Relaxed structures from a DFT study of interstitial O near the interface of SiO2 on 4H-SiC(11-20)

They can include metastable forms and reference structures, such as a clean host or a free molecule. Learned potentials proposed many of the starting structures, and made any amorphous part.

A periodic cell (C80H4O58Si106, charge -2), relaxed in HSE06:
248
Lattice="10.6618 0 0 0 10.0772 0 0.455 0.5969 26.1351" pbc="T T T"
Si 2.804 0.157 0.629
C 2.843 2.083 0.608
C 8.122 2.109 0.567
Si 6.364 2.81 0.734
C 6.39 4.663 0.731
Si 4.646 5.2 0.693
C 4.571 7.097 0.662
Si 6.375 7.65 0.725
C 6.418 9.544 0.685
Si 8.121 0.226 0.771
Si 1.048 2.653 0.802
C 0.959 4.543 0.81
Si 9.934 5.358 0.78
C 10.054 7.227 0.775
C 1.079 9.522 0.762
Si 1.167 7.68 0.9
Si 9.028 2.746 2.136
Si 0.131 0.184 2.23
Si 5.463 0.187 2.176
Si 3.728 2.693 2.182
C 3.712 4.575 2.234
Si 7.257 5.242 2.233
Si 3.735 7.727 2.24
Si 9.056 7.781 2.248
C 3.687 9.635 2.206
C 0.131 2.069 2.286
C 5.487 2.075 2.255
C 9.04 4.633 2.272
Si 1.941 5.18 2.289
C 7.287 7.128 2.282
C 9.028 9.668 2.278
C 2 7.051 2.388
Si 2.811 0.186 3.742
C 2.808 2.078 3.744
C 8.145 2.106 3.735
C 6.364 9.639 3.748
Si 8.135 0.214 3.774
Si 1.026 2.698 3.796
Si 6.365 2.711 3.767
C 1.032 4.579 3.825
C 6.371 4.596 3.797
Si 4.602 5.216 3.762
Si 9.921 5.228 3.795
C 4.625 7.118 3.781
C 9.933 7.128 3.804
Si 1.049 7.734 3.823
Si 6.393 7.75 3.779
C 1.041 9.625 3.776
Si 0.142 0.185 5.303
Si 5.473 0.19 5.281
C 0.137 2.075 5.333
C 5.473 2.082 5.315
Si 3.697 2.703 5.281
Si 9.025 2.712 5.285
C 3.702 4.593 5.313
C 9.031 4.597 5.333
Si 1.928 5.22 5.33
Si 7.255 5.226 5.311
C 7.267 7.123 5.328
Si 3.712 7.741 5.297
Si 9.036 7.749 5.316
C 3.699 9.631 5.295
C 9.025 9.641 5.317
C 1.937 7.116 5.356
Si 2.806 0.186 6.824
Si 8.135 0.191 6.837
C 2.803 2.08 6.83
C 8.133 2.084 6.84
Si 6.356 2.706 6.841
Si 4.591 5.223 6.838
C 4.596 7.118 6.84
Si 6.37 7.746 6.837
C 6.359 9.635 6.834
Si 1.026 2.704 6.855
C 1.033 4.592 6.871
C 6.364 4.594 6.857
Si 9.921 5.227 6.85
C 9.927 7.123 6.859
Si 1.039 7.744 6.862
C 1.029 9.633 6.852
C 5.463 2.081 8.386
C 10.792 2.082 8.404
Si 3.686 2.703 8.361
Si 9.018 2.707 8.376
C 3.698 4.592 8.383
C 9.029 4.595 8.388
Si 1.924 5.224 8.393
Si 7.254 5.226 8.378
C 1.929 7.12 8.398
C 7.26 7.12 8.376
Si 3.703 7.742 8.361
Si 9.033 7.746 8.378
C 3.69 9.631 8.37
C 9.02 9.636 8.381
Si 5.466 10.264 8.362
Si 10.796 10.266 8.38
C 2.789 2.075 9.893
C 8.122 2.082 9.92
Si 1.016 2.706 9.941
Si 6.346 2.705 9.922
C 1.034 4.593 9.936
C 6.365 4.593 9.92
Si 4.59 5.221 9.911
Si 9.922 5.225 9.911
C 4.598 7.115 9.887
C 9.93 7.12 9.914
Si 1.038 7.746 9.92
Si 6.372 7.745 9.894
C 1.016 9.639 9.924
C 6.349 9.635 9.904
Si 2.793 10.26 9.9
Si 8.126 10.264 9.906
Si 3.668 2.697 11.419
C 3.699 4.579 11.449
C 9.037 4.595 11.445
Si 7.26 5.224 11.444
C 1.933 7.12 11.449
C 7.285 7.12 11.417
Si 3.706 7.73 11.407
Si 9.055 7.75 11.444
C 3.678 9.621 11.439
C 9.007 9.638 11.443
Si 5.443 10.27 11.429
C 5.445 2.084 11.465
C 10.772 2.096 11.506
Si 9.002 2.706 11.456
Si 1.933 5.225 11.465
Si 10.781 10.274 11.46
C 2.731 2.054 12.897
C 4.651 7.053 12.871
Si 6.385 7.756 12.916
C 8.086 2.062 12.992
Si 6.331 2.705 13.017
C 1.083 4.636 13.037
C 6.38 4.587 12.994
Si 4.599 5.176 12.99
Si 9.952 5.243 12.958
C 9.958 7.126 12.986
Si 1.075 7.758 12.996
C 0.995 9.635 12.992
C 6.302 9.648 12.956
Si 8.083 10.241 12.972
Si 2.758 10.251 12.967
Si 1.014 2.738 13.056
Si 3.568 2.62 14.416
Si 8.978 2.741 14.448
C 7.262 7.176 14.447
Si 3.851 7.704 14.361
C 5.351 2.067 14.537
C 9.034 4.62 14.463
Si 7.286 5.318 14.467
C 2.075 7.222 14.512
Si 9.021 7.708 14.507
C 3.701 9.545 14.456
C 8.986 9.567 14.451
Si 5.43 10.248 14.532
Si 10.696 10.227 14.496
C 10.724 2.049 14.593
C 3.727 4.519 14.578
Si 1.993 5.344 14.583
H 8.494 9.94 15.356
H 2.878 2.104 15.614
O 4.758 7.293 15.682
O 5.472 2.703 15.838
O 6.436 5.018 15.821
O 0.958 5.065 15.801
O 9.695 6.92 15.823
O 0.561 9.468 15.838
O 3.055 9.494 15.767
O 6.192 9.502 15.769
Si 10.012 5.312 15.904
Si 6.291 7.858 15.897
O 8.468 2.344 15.97
O 0.339 2.429 15.985
Si 4.997 4.294 15.986
Si 1.788 8.416 15.955
Si 9.697 2.79 16.968
O 9.616 4.417 17.204
O 6.978 7.532 17.29
O 1.663 7.612 17.327
O 4.403 4.618 17.43
O 9.708 2.05 18.363
Si 7.047 7.913 18.878
Si 4.496 4.18 18.985
Si 1.698 7.714 18.952
O 3.688 2.807 19.128
O 5.859 9 19.119
O 3.257 8.043 19.212
O 8.568 8.396 19.151
O 6.016 3.948 19.401
O 0.534 8.731 19.39
O 3.843 10.425 19.598
O 1.431 6.319 19.736
O 6.551 6.617 19.678
Si 9.321 1.928 19.945
O 3.784 5.256 19.927
Si 4.417 8.965 19.851
Si 3.318 1.693 20.219
O 7.82 2.406 20.201
Si 9.76 8.9 20.171
O 1.719 1.733 20.381
O 9.521 10.489 20.363
Si 6.927 3.642 20.705
O 10.202 2.943 20.831
Si 2.452 5.595 20.775
O 7.694 4.972 21.187
O 1.755 4.253 21.326
Si 6.902 6.398 21.279
Si 1.037 2.804 21.378
O 4.526 8.571 21.406
O 7.586 7.769 21.64
O 9.896 8.226 21.608
O 3.884 1.885 21.706
O 6.031 3.222 21.954
O 2.919 6.548 22.001
O 5.516 6.23 22.134
Si 4.324 7.292 22.383
Si 5.093 2.189 22.724
O 1.132 2.219 22.883
Si 8.776 8.043 22.885
O 5.899 0.86 23.081
O 7.968 9.418 23.365
O 8.31 6.585 23.555
O 4.335 7.842 23.902
Si 7.207 0.56 24.011
O 8.104 1.917 24.003
O 10.057 3.651 24.046
O 10.104 8.275 24.003
O 4.497 2.864 24.053
Si 0.885 3.09 24.218
O 2.221 4.023 24.391
O 7.616 4.42 24.509
Si 8.661 3.22 24.787
Si 3.652 3.668 25.145
Si 7.997 5.977 25.064
Si 3.961 8.339 25.386
Si 10.283 8.966 25.396
O 4.321 5.095 25.545
O 3.856 9.978 25.49
O 6.461 10.479 25.482
O 7.589 7.539 25.626
O 0.981 9.929 25.561
O 9.188 10.142 25.622
O 0.792 2.441 25.698
O 9.488 5.59 25.656
O 2.484 7.732 25.745
H 6.013 2.871 25.771
H 1.936 5.526 26.068

A periodic cell (C80H4O58Si106, charge +2, net moment 2 μB), relaxed in HSE06:
248
Lattice="10.6618 0 0 0 10.0772 0 0.455 0.5969 26.1351" pbc="T T T"
C 8.083 2.141 0.531
Si 2.782 0.165 0.644
C 2.797 2.09 0.598
Si 8.1 0.218 0.738
Si 4.54 5.211 0.745
C 4.531 7.096 0.69
C 10.018 7.234 0.734
Si 6.311 7.664 0.73
C 6.396 9.549 0.651
Si 0.998 2.652 0.779
Si 6.307 2.738 0.788
C 0.919 4.547 0.787
C 6.319 4.607 0.82
Si 9.912 5.363 0.802
C 1.06 9.531 0.775
Si 1.149 7.684 0.911
Si 0.112 0.186 2.244
Si 5.426 0.166 2.188
Si 3.67 2.681 2.198
Si 9.011 2.751 2.16
Si 9.028 7.784 2.245
C 3.656 9.631 2.212
C 9 9.674 2.24
C 0.1 2.071 2.27
C 5.439 2.053 2.263
C 3.667 4.564 2.256
C 9.01 4.639 2.278
Si 1.893 5.176 2.303
Si 7.234 5.24 2.334
C 7.252 7.121 2.251
Si 3.695 7.729 2.275
C 1.961 7.045 2.387
C 2.774 2.071 3.747
C 8.113 2.1 3.72
C 6.34 9.63 3.737
Si 2.781 0.179 3.762
Si 8.109 0.206 3.77
Si 0.995 2.692 3.804
Si 6.331 2.694 3.791
C 0.999 4.573 3.826
C 6.329 4.582 3.819
Si 4.558 5.213 3.796
Si 9.897 5.229 3.818
C 4.594 7.111 3.789
C 9.899 7.128 3.788
Si 1.018 7.732 3.838
Si 6.359 7.745 3.788
C 1.01 9.621 3.776
Si 0.116 0.177 5.316
Si 5.446 0.176 5.293
C 0.109 2.067 5.33
C 5.444 2.068 5.316
Si 3.666 2.693 5.297
Si 9.001 2.703 5.295
C 3.67 4.582 5.324
C 9.002 4.59 5.334
Si 1.898 5.213 5.346
Si 7.228 5.218 5.341
C 7.24 7.113 5.317
Si 3.682 7.733 5.318
Si 9.008 7.744 5.321
C 3.672 9.622 5.299
C 8.998 9.634 5.303
C 1.907 7.107 5.355
Si 2.782 0.174 6.838
Si 8.112 0.179 6.84
C 2.777 2.068 6.834
C 8.108 2.073 6.836
C 4.572 7.106 6.845
Si 6.344 7.734 6.843
C 6.337 9.622 6.832
Si 1.001 2.693 6.863
Si 6.333 2.693 6.85
C 1.008 4.581 6.875
C 6.337 4.581 6.865
Si 4.564 5.213 6.855
Si 9.898 5.217 6.861
C 9.902 7.112 6.852
Si 1.014 7.734 6.872
C 1.006 9.622 6.854
C 5.441 2.065 8.387
C 10.771 2.069 8.405
Si 3.664 2.69 8.367
Si 9 2.694 8.377
C 3.676 4.577 8.391
C 9.008 4.581 8.39
Si 1.902 5.212 8.402
Si 7.235 5.214 8.386
C 1.908 7.107 8.401
C 7.241 7.106 8.372
Si 3.681 7.729 8.372
Si 9.014 7.733 8.381
C 3.671 9.617 8.376
C 9.002 9.622 8.377
Si 5.446 10.248 8.369
Si 10.777 10.253 8.388
C 2.768 2.059 9.896
C 8.105 2.064 9.92
Si 0.996 2.693 9.942
Si 6.334 2.69 9.911
C 1.017 4.578 9.944
C 6.347 4.575 9.925
Si 4.573 5.208 9.916
Si 9.907 5.211 9.913
C 4.582 7.1 9.894
C 9.915 7.104 9.913
Si 1.022 7.732 9.928
Si 6.356 7.727 9.894
C 1.002 9.624 9.93
C 6.337 9.617 9.907
Si 2.777 10.243 9.908
Si 8.113 10.246 9.909
Si 3.649 2.686 11.409
Si 8.989 2.691 11.448
Si 7.254 5.207 11.437
C 7.277 7.098 11.414
Si 3.692 7.714 11.413
Si 9.049 7.731 11.445
C 3.668 9.604 11.45
C 9.001 9.619 11.445
Si 5.431 10.242 11.431
C 5.421 2.058 11.459
C 10.759 2.078 11.514
C 3.686 4.564 11.458
C 9.026 4.575 11.452
Si 1.919 5.213 11.47
C 1.923 7.104 11.459
Si 10.775 10.255 11.469
C 2.73 2.037 12.901
Si 6.325 2.7 12.947
C 4.643 7.039 12.885
Si 6.383 7.724 12.909
C 8.055 2.032 12.998
C 6.363 4.559 13.002
Si 4.59 5.167 12.986
Si 9.949 5.228 12.96
C 9.957 7.108 12.989
Si 1.072 7.745 13.007
C 0.996 9.619 13.005
C 6.306 9.618 12.959
Si 2.758 10.233 12.976
Si 8.088 10.21 12.975
Si 0.996 2.726 13.058
C 1.081 4.622 13.051
Si 3.52 2.638 14.406
Si 8.97 2.721 14.436
C 7.265 7.135 14.435
Si 3.862 7.683 14.385
C 9.037 4.597 14.465
Si 7.296 5.282 14.464
C 2.082 7.221 14.544
Si 9.027 7.684 14.508
C 3.708 9.548 14.487
C 8.986 9.542 14.461
Si 5.478 10.182 14.541
Si 10.697 10.202 14.51
C 5.355 2.012 14.609
C 10.716 2.024 14.584
C 3.728 4.504 14.6
Si 1.977 5.34 14.599
H 8.498 9.919 15.367
H 2.905 2.081 15.628
O 4.773 7.256 15.709
O 5.523 2.646 15.802
O 6.448 4.955 15.828
O 0.959 5.062 15.827
O 9.694 6.903 15.832
O 6.216 9.449 15.796
O 3.074 9.503 15.784
O 8.444 2.322 15.95
Si 10.008 5.295 15.914
Si 6.316 7.806 15.876
O 0.571 9.457 15.864
O 0.327 2.421 15.969
Si 4.993 4.289 15.986
Si 1.804 8.419 15.991
Si 9.677 2.774 16.936
O 9.605 4.388 17.203
O 7.065 7.467 17.252
O 1.75 7.656 17.403
O 4.446 4.453 17.467
O 9.655 1.999 18.316
Si 7.316 8.005 18.743
O 8.687 8.817 18.93
Si 4.655 4.147 19.041
Si 1.807 7.746 19.02
O 5.987 8.77 19.188
O 8.489 5.997 19.285
O 3.35 8.096 19.328
O 4.041 2.706 19.357
O 6.219 4.187 19.426
O 0.661 8.789 19.48
O 7.434 6.656 19.749
Si 9.384 2.028 19.904
O 3.896 5.263 19.895
O 1.55 6.386 19.867
Si 4.6 8.835 20.006
Si 9.848 9.114 20.04
O 4.145 10.354 20.004
O 7.856 2.375 20.249
O 1.814 1.745 20.303
Si 3.424 1.632 20.375
O 9.745 0.577 20.463
O 10.306 3.108 20.655
Si 6.953 3.599 20.736
Si 2.599 5.574 20.803
Si 1.097 2.831 21.28
O 1.895 4.23 21.317
O 9.546 8.3 21.395
O 4.928 8.213 21.453
O 7.807 4.676 21.605
O 5.836 3.167 21.799
O 3.669 1.861 21.953
O 3.163 6.387 22.096
Si 4.536 7.112 22.557
O 5.749 6.026 22.723
Si 5 2.199 22.762
O 0.995 2.265 22.805
Si 7.296 5.61 22.782
Si 8.957 8.31 22.884
O 8.22 6.878 23.03
O 5.863 0.885 23.056
O 7.932 9.515 23.201
Si 7.163 0.632 23.975
O 8.001 2.057 23.957
O 10.009 3.761 24.022
O 4.385 7.875 23.961
O 10.172 8.364 23.956
O 4.6 2.955 24.114
Si 0.855 3.129 24.154
O 2.223 4.005 24.335
O 7.563 4.768 24.291
Si 8.686 3.249 24.791
Si 3.623 3.683 25.155
Si 3.935 8.361 25.417
Si 10.296 9.021 25.417
O 6.46 10.495 25.44
O 7.46 7.475 25.544
O 3.852 9.997 25.506
O 9.122 10.144 25.534
O 0.713 2.497 25.642
O 4.284 5.119 25.565
Si 7.77 5.879 25.602
O 0.946 9.998 25.57
H 6.036 2.934 25.719
O 9.351 5.589 25.703
O 2.446 7.761 25.729
H 1.9 5.544 26.052

A periodic cell (C80H4O57Si106), relaxed in r2SCAN:
247
Lattice="10.6618 0 0 0 10.0772 0 0.455 0.5969 26.1351" pbc="T T T"
C 8.115 2.095 0.53
Si 2.816 0.137 0.628
C 2.836 2.059 0.594
C 6.43 9.5 0.622
Si 8.131 0.192 0.72
Si 4.583 5.169 0.727
C 4.564 7.059 0.668
C 10.062 7.202 0.748
Si 6.355 7.605 0.669
Si 1.032 2.615 0.777
Si 6.342 2.705 0.776
C 0.945 4.511 0.785
C 6.349 4.577 0.822
Si 9.933 5.333 0.791
C 1.098 9.494 0.763
Si 1.186 7.65 0.895
Si 9.033 2.71 2.144
Si 5.46 0.131 2.17
Si 0.138 0.152 2.232
Si 3.709 2.649 2.193
C 3.697 4.533 2.247
C 7.282 7.089 2.229
Si 9.058 7.752 2.241
C 3.686 9.597 2.203
C 9.026 9.639 2.236
C 0.132 2.037 2.27
C 5.474 2.019 2.265
C 9.039 4.601 2.275
Si 1.923 5.143 2.296
Si 7.261 5.205 2.315
Si 3.731 7.693 2.259
C 1.994 7.014 2.38
C 2.806 2.04 3.749
C 8.146 2.069 3.729
C 6.369 9.597 3.733
Si 2.813 0.148 3.757
Si 8.14 0.176 3.767
Si 1.024 2.661 3.803
Si 6.363 2.663 3.791
C 1.029 4.543 3.826
C 6.361 4.553 3.821
Si 4.59 5.18 3.79
Si 9.922 5.194 3.814
C 4.623 7.08 3.784
C 9.927 7.096 3.792
Si 1.048 7.7 3.832
Si 6.391 7.713 3.773
C 1.04 9.59 3.773
Si 0.146 0.148 5.318
Si 5.477 0.147 5.295
C 0.141 2.039 5.335
C 5.476 2.041 5.325
Si 3.697 2.664 5.302
Si 9.029 2.674 5.302
C 3.7 4.554 5.327
C 9.031 4.561 5.34
Si 1.925 5.183 5.348
Si 7.255 5.189 5.345
C 7.265 7.085 5.319
Si 3.712 7.704 5.319
Si 9.036 7.715 5.326
C 3.701 9.593 5.302
C 9.026 9.606 5.309
C 1.934 7.079 5.358
C 2.808 2.042 6.845
C 8.139 2.047 6.848
C 6.364 9.596 6.842
Si 2.811 10.225 6.848
Si 1.03 2.666 6.874
Si 6.362 2.667 6.866
C 1.036 4.555 6.882
C 6.366 4.556 6.877
Si 4.591 5.186 6.865
Si 9.922 5.19 6.872
C 4.597 7.081 6.853
C 9.926 7.087 6.864
Si 1.041 7.707 6.88
Si 6.372 7.708 6.854
C 1.033 9.596 6.861
Si 8.14 10.23 6.851
C 5.472 2.043 8.406
C 10.801 2.046 8.418
Si 3.694 2.665 8.388
Si 9.026 2.67 8.397
C 3.702 4.554 8.403
C 9.034 4.559 8.405
Si 1.928 5.187 8.417
Si 7.258 5.189 8.409
C 1.931 7.083 8.412
C 7.262 7.084 8.393
Si 3.707 7.705 8.389
Si 9.037 7.71 8.4
C 3.697 9.593 8.389
C 9.026 9.599 8.393
Si 5.473 10.226 8.389
Si 10.804 10.229 8.403
C 2.8 2.038 9.918
C 8.133 2.046 9.938
C 6.372 4.556 9.949
Si 4.596 5.183 9.941
Si 9.928 5.189 9.937
C 4.603 7.077 9.915
C 9.934 7.085 9.935
Si 1.044 7.71 9.947
Si 6.378 7.708 9.928
C 1.025 9.602 9.946
C 6.358 9.597 9.932
Si 2.804 10.222 9.931
Si 8.136 10.227 9.932
Si 1.026 2.669 9.965
Si 6.357 2.667 9.952
C 1.041 4.557 9.958
Si 3.716 7.692 11.445
C 5.457 2.046 11.497
C 10.786 2.06 11.528
Si 3.68 2.659 11.452
Si 9.015 2.671 11.478
C 3.708 4.542 11.478
C 9.046 4.559 11.472
Si 1.941 5.19 11.495
Si 7.268 5.187 11.481
C 1.94 7.084 11.476
C 7.291 7.085 11.458
Si 9.062 7.715 11.475
C 3.69 9.583 11.471
C 9.019 9.602 11.47
Si 5.455 10.231 11.472
Si 10.794 10.238 11.491
C 2.748 2.015 12.933
C 4.66 7.016 12.918
C 8.096 2.028 13.011
C 6.39 4.551 13.037
Si 4.609 5.139 13.023
Si 9.961 5.211 12.989
C 9.964 7.094 13.021
Si 1.084 7.723 13.029
Si 6.395 7.719 12.971
C 1.01 9.6 13.028
C 6.317 9.61 13.006
Si 2.777 10.212 13.008
Si 8.096 10.207 13.005
Si 1.03 2.705 13.081
Si 6.343 2.668 13.056
C 1.092 4.602 13.068
Si 3.868 7.66 14.418
Si 3.578 2.573 14.46
Si 8.984 2.711 14.461
C 9.047 4.591 14.498
Si 7.297 5.28 14.517
C 7.272 7.14 14.52
Si 9.032 7.683 14.547
C 3.732 9.501 14.5
C 8.999 9.538 14.486
Si 10.709 10.197 14.533
C 5.367 2.019 14.585
C 10.729 2.016 14.607
C 3.735 4.478 14.61
Si 2.002 5.306 14.62
C 2.085 7.186 14.551
Si 5.46 10.201 14.6
H 8.507 9.916 15.39
H 2.879 2.059 15.653
O 0.971 5.034 15.848
O 4.769 7.24 15.755
O 3.07 9.457 15.828
O 5.48 2.673 15.9
O 6.445 4.987 15.881
Si 10.025 5.293 15.937
O 9.712 6.904 15.873
O 0.571 9.445 15.886
O 6.21 9.444 15.857
O 8.455 2.32 15.981
O 0.344 2.409 16.017
Si 4.997 4.265 16.012
Si 6.305 7.796 15.993
Si 1.794 8.385 15.981
Si 9.686 2.783 16.964
O 9.607 4.404 17.24
O 4.365 4.594 17.449
O 6.95 7.46 17.449
O 1.67 7.58 17.365
O 9.678 2.04 18.363
Si 7.177 8.099 18.935
Si 4.566 4.245 19.006
Si 1.746 7.76 18.966
O 8.623 8.846 18.988
O 3.328 7.992 19.232
O 5.87 9.037 19.162
O 4.028 2.768 19.291
O 6.133 4.294 19.374
O 0.649 8.889 19.372
O 3.701 10.391 19.637
Si 9.322 2.082 19.935
O 3.754 5.272 19.926
O 1.411 6.439 19.85
Si 4.418 8.992 19.869
Si 9.851 9.179 20.017
O 7.77 2.415 20.181
O 7.206 7.058 20.165
Si 3.312 1.714 20.254
O 1.723 1.981 20.255
O 9.705 0.631 20.485
Si 6.886 3.668 20.666
O 10.175 3.179 20.754
Si 2.473 5.674 20.817
Si 1 2.953 21.325
O 7.756 4.836 21.345
O 1.747 4.379 21.434
O 9.739 8.366 21.4
O 4.614 8.619 21.428
Si 7.188 6.32 21.606
O 3.729 1.756 21.812
O 5.813 3.226 21.768
O 3.029 6.589 22.038
O 5.669 6.323 22.178
Si 4.425 7.339 22.399
Si 5.011 2.181 22.679
O 1.025 2.265 22.802
O 8.122 6.971 22.754
Si 9.002 8.323 22.831
O 5.915 0.897 22.991
O 8.007 9.552 23.139
Si 7.207 0.637 23.929
O 8.091 2.002 23.936
O 4.429 7.865 23.923
O 10.148 8.252 23.978
O 4.547 2.871 24.052
O 10.056 3.748 24.057
Si 0.871 3.104 24.175
O 2.237 3.993 24.351
O 7.605 4.538 24.443
Si 8.657 3.28 24.753
Si 3.651 3.642 25.133
Si 3.977 8.328 25.39
Si 10.317 8.956 25.415
O 6.489 10.448 25.388
O 4.331 5.072 25.54
Si 7.781 5.772 25.512
O 7.462 7.397 25.474
O 0.984 9.931 25.535
O 3.886 9.967 25.49
O 9.164 10.092 25.534
O 0.771 2.426 25.648
H 6.027 2.861 25.748
O 9.39 5.629 25.689
O 2.488 7.72 25.714
H 1.927 5.505 26.051
